Simulation summary

Crystal; Symmetry; Functional; Result
Zr2ZnGa; P4/mmm; r²SCAN; "number of electrons in occupied 4d states per Zr atom 3.3; centre of gravity of the occupied Zr 4d states with respect to the Fermi energy -1.79 eV; number of electrons in occupied 3d states per Zn atom 9.9; centre of gravity of the occupied Zn 3d states with respect to the Fermi energy -7.32 eV; number of electrons in occupied 4s states per Ga atom 1.2; centre of gravity of the occupied Ga 4s states with respect to the Fermi energy -6.80 eV"
Mn5P4; I4/m; r²SCAN; "number of electrons in occupied 3d states per Mn atom 5.7; centre of gravity of the occupied Mn 3d states with respect to the Fermi energy -3.27 eV; number of electrons in occupied 3p states per P atom 3.9; centre of gravity of the occupied P 3p states with respect to the Fermi energy -4.07 eV"
C10H12BrNO3S; P21; r2SCAN+rVV10; "number of electrons in occupied 2p states per N atom 3.5; DOS-weighted average of E − E_VBM over occupied N 2p states -4.22 eV; number of electrons in occupied 3p states per S atom 1.5; DOS-weighted average of E − E_VBM over occupied S 3p states -7.17 eV; number of electrons in occupied 4p states per Br atom 5.0; DOS-weighted average of E − E_VBM over occupied Br 4p states -2.30 eV"
Ba4Sb2F; I4/mmm; r2SCAN+rVV10; "number of electrons in occupied 5p states per Ba atom 6.0; centre of gravity of the occupied Ba 5p states with respect to the Fermi energy -15.10 eV; number of electrons in occupied 5s states per Sb atom 1.8; centre of gravity of the occupied Sb 5s states with respect to the Fermi energy -9.32 eV; number of electrons in occupied 5p states per Sb atom 4.8; centre of gravity of the occupied Sb 5p states with respect to the Fermi energy -2.55 eV"
Ba11W4O23; P1; r²SCAN; "number of electrons in occupied 5p states per Ba atom 5.9; DOS-weighted average of E − E_VBM over occupied Ba 5p states -10.59 eV; number of electrons in occupied 5d states per W atom 3.1; DOS-weighted average of E − E_VBM over occupied W 5d states -3.75 eV; number of electrons in occupied 2p states per O atom 5.1; DOS-weighted average of E − E_VBM over occupied O 2p states -1.77 eV"
Zr8Pd3Au; P4/mmm; r²SCAN; "number of electrons in occupied 4d states per Zr atom 3.0; centre of gravity of the occupied Zr 4d states with respect to the Fermi energy -1.71 eV; number of electrons in occupied 4d states per Pd atom 9.2; centre of gravity of the occupied Pd 4d states with respect to the Fermi energy -3.83 eV; number of electrons in occupied 5d states per Au atom 9.6; centre of gravity of the occupied Au 5d states with respect to the Fermi energy -5.25 eV"
K3VO(CO3)(O2)2; Cm; r²SCAN; "number of electrons in occupied 3p states per K atom 6.0; DOS-weighted average of E − E_VBM over occupied K 3p states -12.14 eV; number of electrons in occupied 3d states per V atom 2.9; DOS-weighted average of E − E_VBM over occupied V 3d states -3.52 eV; number of electrons in occupied 2p states per C atom 1.4; DOS-weighted average of E − E_VBM over occupied C 2p states -6.36 eV"
Ba2InGa4Ge3; P-4m2; r²SCAN; "number of electrons in occupied 4p states per Ge atom 2.9; centre of gravity of the occupied Ge 4p states with respect to the Fermi energy -3.37 eV"
Au7GaBi2; P-4m2; r²SCAN; "number of electrons in occupied 6s states per Bi atom 2.0; centre of gravity of the occupied Bi 6s states with respect to the Fermi energy -11.10 eV; number of electrons in occupied 6p states per Bi atom 3.1; centre of gravity of the occupied Bi 6p states with respect to the Fermi energy -3.47 eV"
V2O3F3; P1; r2SCAN+U; "number of electrons in occupied 3d states per V atom 2.9; DOS-weighted average of E − E_VBM over occupied V 3d states -4.07 eV; number of electrons in occupied 2p states per O atom 4.6; DOS-weighted average of E − E_VBM over occupied O 2p states -3.45 eV; number of electrons in occupied 2p states per F atom 5.6; DOS-weighted average of E − E_VBM over occupied F 2p states -4.81 eV"
Ba3Y2WO9; P-3m1; r²SCAN; "number of electrons in occupied 2p states per O atom 5.1; DOS-weighted average of E − E_VBM over occupied O 2p states -1.84 eV"
Y3Rh2Ga3; Cmcm; r²SCAN; "number of electrons in occupied 4d states per Y atom 1.9; centre of gravity of the occupied Y 4d states with respect to the Fermi energy -2.06 eV; number of electrons in occupied 4d states per Rh atom 8.4; centre of gravity of the occupied Rh 4d states with respect to the Fermi energy -2.43 eV; number of electrons in occupied 4s states per Ga atom 1.2; centre of gravity of the occupied Ga 4s states with respect to the Fermi energy -6.58 eV"
La4GaBiO; Cmcm; r2SCAN+rVV10; "number of electrons in occupied 4p states per Ga atom 2.3; centre of gravity of the occupied Ga 4p states with respect to the Fermi energy -1.07 eV; number of electrons in occupied 6s states per Bi atom 1.6; centre of gravity of the occupied Bi 6s states with respect to the Fermi energy -10.94 eV; number of electrons in occupied 6p states per Bi atom 3.6; centre of gravity of the occupied Bi 6p states with respect to the Fermi energy -2.52 eV"
SnP4O12; C2/c; r²SCAN; "number of electrons in occupied 5s states per Sn atom 0.6; DOS-weighted average of E − E_VBM over occupied Sn 5s states -7.87 eV; number of electrons in occupied 5p states per Sn atom 1.0; DOS-weighted average of E − E_VBM over occupied Sn 5p states -5.66 eV; number of electrons in occupied 3p states per P atom 1.1; DOS-weighted average of E − E_VBM over occupied P 3p states -5.79 eV"
TlBiPa2O8; I-4; r²SCAN; "number of electrons in occupied 2p states per O atom 4.7; DOS-weighted average of E − E_VBM over occupied O 2p states -2.81 eV"
TiVWCr; F-43m; r²SCAN; "number of electrons in occupied 3d states per Cr atom 5.2; centre of gravity of the occupied Cr 3d states with respect to the Fermi energy -1.62 eV"
RhPtIn2; P4/mmm; r²SCAN; "number of electrons in occupied 5d states per Pt atom 9.1; centre of gravity of the occupied Pt 5d states with respect to the Fermi energy -3.60 eV; number of electrons in occupied 4d states per Rh atom 8.5; centre of gravity of the occupied Rh 4d states with respect to the Fermi energy -2.45 eV; number of electrons in occupied 5s states per In atom 1.0; centre of gravity of the occupied In 5s states with respect to the Fermi energy -7.17 eV"
Ir7Zn; Fm-3m; r²SCAN; "number of electrons in occupied 5d states per Ir atom 7.9; centre of gravity of the occupied Ir 5d states with respect to the Fermi energy -3.57 eV; number of electrons in occupied 3d states per Zn atom 10; centre of gravity of the occupied Zn 3d states with respect to the Fermi energy -7.17 eV"
Rh2Ir2Pt; P-3m1; r²SCAN; "number of electrons in occupied 4d states per Rh atom 8.2; centre of gravity of the occupied Rh 4d states with respect to the Fermi energy -3.07 eV; number of electrons in occupied 5d states per Ir atom 7.8; centre of gravity of the occupied Ir 5d states with respect to the Fermi energy -4.08 eV; number of electrons in occupied 5d states per Pt atom 8.9; centre of gravity of the occupied Pt 5d states with respect to the Fermi energy -3.84 eV"
LaPtAlSi2; I4mm; r²SCAN; "number of electrons in occupied 5d states per La atom 2.2; centre of gravity of the occupied La 5d states with respect to the Fermi energy -3.12 eV; number of electrons in occupied 4f states per La atom 0.2; centre of gravity of the occupied La 4f states with respect to the Fermi energy -1.87 eV; number of electrons in occupied 5d states per Pt atom 8.9; centre of gravity of the occupied Pt 5d states with respect to the Fermi energy -4.65 eV"
V5WMo2; Pbam; r²SCAN; "number of electrons in occupied 3d states per V atom 3.9; centre of gravity of the occupied V 3d states with respect to the Fermi energy -1.64 eV; number of electrons in occupied 5d states per W atom 5.1; centre of gravity of the occupied W 5d states with respect to the Fermi energy -2.31 eV; number of electrons in occupied 4d states per Mo atom 5.4; centre of gravity of the occupied Mo 4d states with respect to the Fermi energy -2.27 eV"
LaIrCuZn; R3m; r²SCAN; "number of electrons in occupied 3d states per Cu atom 9.7; centre of gravity of the occupied Cu 3d states with respect to the Fermi energy -3.18 eV; number of electrons in occupied 3d states per Zn atom 9.9; centre of gravity of the occupied Zn 3d states with respect to the Fermi energy -7.30 eV"
BaSr2UO6; Pc; r²SCAN; "number of electrons in occupied 5p states per Ba atom 5.9; DOS-weighted average of E − E_VBM over occupied Ba 5p states -10.51 eV; number of electrons in occupied 6d states per U atom 1.8; DOS-weighted average of E − E_VBM over occupied U 6d states -2.68 eV; number of electrons in occupied 5f states per U atom 2.5; DOS-weighted average of E − E_VBM over occupied U 5f states -1.49 eV"
Sc6GeSb2Se3; C2/m; r²SCAN; "number of electrons in occupied 5s states per Sb atom 1.6; centre of gravity of the occupied Sb 5s states with respect to the Fermi energy -10.01 eV; number of electrons in occupied 5p states per Sb atom 4.0; centre of gravity of the occupied Sb 5p states with respect to the Fermi energy -3.01 eV; number of electrons in occupied 4p states per Se atom 4.8; centre of gravity of the occupied Se 4p states with respect to the Fermi energy -4.83 eV"
Na4Ac3SbS8; R-3m; r2SCAN+rVV10; "number of electrons in occupied 6d states per Ac atom 1.8; number of electrons in occupied 5f states per Ac atom 0.5; DOS-weighted average of E − E_VBM over occupied Ac 5f states -2.65 eV; number of electrons in occupied 5s states per Sb atom 1.9; DOS-weighted average of E − E_VBM over occupied Sb 5s states -7.49 eV; number of electrons in occupied 5p states per Sb atom 2.2"
PdSnF6; P-31c; r²SCAN; "number of electrons in occupied 2p states per F atom 5.6; DOS-weighted average of E − E_VBM over occupied F 2p states -3.37 eV"
DyRh3B; Pm-3m; r²SCAN; "number of electrons in occupied 5d states per Dy atom 2.0; centre of gravity of the occupied Dy 5d states with respect to the Fermi energy -2.68 eV; number of electrons in occupied 4d states per Rh atom 8.3; centre of gravity of the occupied Rh 4d states with respect to the Fermi energy -2.57 eV; number of electrons in occupied 2p states per B atom 2.4; centre of gravity of the occupied B 2p states with respect to the Fermi energy -4.37 eV"
Ca3Zn2Ga9; Immm; r²SCAN; "number of electrons in occupied 3d states per Zn atom 10; centre of gravity of the occupied Zn 3d states with respect to the Fermi energy -7.88 eV; number of electrons in occupied 4s states per Ga atom 1.2; centre of gravity of the occupied Ga 4s states with respect to the Fermi energy -6.64 eV; number of electrons in occupied 4p states per Ga atom 2.5; centre of gravity of the occupied Ga 4p states with respect to the Fermi energy -3.46 eV"
Ba2AcAg5Se6; C2/m; r2SCAN+rVV10; "number of electrons in occupied 4d states per Ag atom 9.8; DOS-weighted average of E − E_VBM over occupied Ag 4d states -3.70 eV; number of electrons in occupied 5p states per Ba atom 6.0; DOS-weighted average of E − E_VBM over occupied Ba 5p states -13.00 eV; number of electrons in occupied 6d states per Ac atom 2.0; number of electrons in occupied 5f states per Ac atom 0.5"
Rb4CoO4; P42/nmc; r2SCAN+U; "number of electrons in occupied 4p states per Rb atom 6.0; DOS-weighted average of E − E_VBM over occupied Rb 4p states -10.37 eV; number of electrons in occupied 3d states per Co atom 6.7; DOS-weighted average of E − E_VBM over occupied Co 3d states -4.67 eV; number of electrons in occupied 2p states per O atom 5.2; DOS-weighted average of E − E_VBM over occupied O 2p states -1.37 eV"
Y4InTe2; Cmcm; r2SCAN+rVV10; "number of electrons in occupied 5s states per Te atom 1.6; centre of gravity of the occupied Te 5s states with respect to the Fermi energy -12.75 eV; number of electrons in occupied 5p states per Te atom 4.4; centre of gravity of the occupied Te 5p states with respect to the Fermi energy -4.45 eV"
NbFeNiRu; Pmmm; r²SCAN; "number of electrons in occupied 4d states per Nb atom 4.3; centre of gravity of the occupied Nb 4d states with respect to the Fermi energy -3.10 eV; number of electrons in occupied 3d states per Fe atom 6.6; centre of gravity of the occupied Fe 3d states with respect to the Fermi energy -2.77 eV; number of electrons in occupied 3d states per Ni atom 8.8; centre of gravity of the occupied Ni 3d states with respect to the Fermi energy -2.05 eV"